Computed values

Task: estimate the DFT-r2SCAN result for hexagonal TaLiTe2 (No. 194).
Answer: minimum optical phonon frequency ω_min at the Γ point (imaginary modes negative) 30.87 cm-1

Task: estimate the DFT-PBEsol result for cubic AlRe4W (No. 216).
Answer: minimum optical phonon frequency ω_min at the Γ point (imaginary modes negative) 64.83 cm-1

Q: What does DFT-PBEsol give for BaSr3SeTe3 (Amm2) (+2% biaxial strain in the (010) plane)?
A: The hole effective mass mh* harmonically averaged over directions is 0.376 m_0, the energy relative to the unstrained structure is 7.888 meV/atom and the direction-averaged in-plane stress σip (positive for tension) is 1.682 GPa.

Q: What does DFT-HSE06 give for hexagonal Na3Ba3As2Bi (No. 189)?
A: The theoretical bandgap energy is 1.28 eV.

Task: estimate the PET-MAD-S 1.6 (machine-learned potential) result for CuGaBr4 (I-4) (remark: without LO-TO splitting).
Answer: highest phonon wavenumber at q = 0 (without LO–TO splitting) 260 cm-1

Q: What does DFT-HSE06 give for Mg3HfAu4 (P4/mmm)?
A: The minimum optical phonon frequency ω_min at the Γ point (imaginary modes negative) is 43.94 cm-1.

Task: estimate the DFT-PBEsol result for Li7Nb12N24 (P-1).
Answer: bulk elastic modulus 91 GPa

Q: What does DFT-r2SCAN give for tetragonal AuFe4Ti5 (No. 123)?
A: The bulk elastic modulus is 189 GPa.

Task: estimate the PET-OMAD-S (machine-learned potential) result for Hg3MgS4 (Amm2).
Answer: minimum optical phonon frequency ω_min at the Γ point (imaginary modes negative) 16.89 cm-1

Q: What does vdW-DF-cx give for tetragonal Pd3PtFe2Re4 (No. 99) (in the unit cell of Re4Fe2PtNi3)?
A: The total magnetic moment per atom is 0.28 μB/atom.

Q: What does DFT-PBEsol give for Ba4Zr3S10 (I4/mmm)?
A: The me* is 0.24 m_0.

Task: estimate the rMS-RPBEl result for tetragonal iron(II) oxide (No. 139) (in the unit cell of FeN).
Answer: theoretical bandgap energy 0.00 eV